Simulation summary

At the r2SCAN+rVV10 level, Gd2GeCl2 (P-3m1, #164) (remark: without LO-TO splitting) shows a top optical phonon of 223 cm-1.
At the r2SCAN with spin–orbit coupling level, holes in Zn4In2O7 (P6_3/mmc, #194) (remark: The undoped crystal's own electrons and holes change the coefficient by 10 μV/K or more up to 10¹⁸ per cm³ at 900 K, and the second set's often at heavier doping and lower temperature too. Those values hang on the gap, and on giving electrons and holes the same relaxation time. r2SCAN usually makes a gap too narrow. HSE06 gives these bands a gap of 2.26 eV) shows a Seebeck coefficient at 300 K (doping 1e+18 per cm³) of 683 μV/K, a Seebeck coefficient at 300 K (doping 1e+19 per cm³) of 485 μV/K, a Seebeck coefficient at 300 K (doping 1e+20 per cm³) of 292 μV/K and a Seebeck coefficient at 300 K (doping 1e+21 per cm³) of 124 μV/K.
According to r2SCAN+U, Mg5VO6 (C2/m) (at 300 K) has a lattice thermal conductivity (a) of 33 W/(m K), a lattice thermal conductivity (b) of 29 W/(m K) and a lattice thermal conductivity (c) of 32 W/(m K).
At the r2SCAN+rVV10 level, Cd3BeSe4 (P-43m, #215) (at 300 K) shows a median free path (heat carriers) of 62 nm, a median speed (heat carriers) of 1.7 km/s and a median lifetime (heat carriers) of 33 ps.
At the r2SCAN meta-GGA level, BaCuV2O7 (Pnma, #62) (at 300 K) shows a median free path (heat carriers) of 16 nm, a median speed (heat carriers) of 2.4 km/s and a median lifetime (heat carriers) of 6.2 ps.
At the r2SCAN with spin–orbit coupling level, electrons in Cs2PaF7 (C2/c, #15) (remark: The electrons are so heavy that they may hop rather than move in bands, which the calculation assumes) shows a Seebeck coefficient at 600 K (doping 1e+18 per cm³) of -890 μV/K, a Seebeck coefficient at 600 K (doping 1e+19 per cm³) of -692 μV/K, a Seebeck coefficient at 600 K (doping 1e+20 per cm³) of -493 μV/K and a Seebeck coefficient at 600 K (doping 1e+21 per cm³) of -298 μV/K.
According to r2SCAN meta-GGA, beta-SbO2 (C2/c) has a mean on site force constant (Sb) of 396 N/m and a mean on site force constant (O) of 225 N/m.
At the r2SCAN meta-GGA level, NaCuSe (P4/nmm, #129) shows a strongest infrared line of 166 cm-1, a strongest infrared line's intensity of 199 km/mol, a total infrared intensity of 408 km/mol and a highest polar longitudinal frequency of 204 cm-1.